Calculations on (001)-oriented polar orthorhombic Hf₀.₅Zr₀.₅O₂ (space group Pca2_1) between short-circuited (110)-oriented molybdenum electrodes (8 cation planes thick, ordered alloy, bcc Mo strained to fit the film, abrupt single-domain model, polarization counted from cubic fluorite, with 1 O removed for each outermost cation at its top interface, polarized toward the top interface) with r²SCAN+rVV10 (remark: not checked against measurements; includes any change in the interface's reconstruction) yield an uncorrected reaction energy for oxygen loss from the stoichiometric interface, referred to O₂ at 0 K of 4.84 eV per O removed.